Calculated properties

vdW-DF2 gives TaTi$_5$ in P6/mmm, no. 191 (remark: doubtful: it includes the strain energy of another functional's geometry) a ΔH$_{mix}$ from the P6/mmm end members Ti and Ta of -6.942 meV/atom.